Simulation summary

r2SCAN+rVV10 run on S4O15I2 (space group P1), Se_I (site 1 of 2), 25% Se substitution finished: net spin magnetisation per cell = 1 Bohr magnetons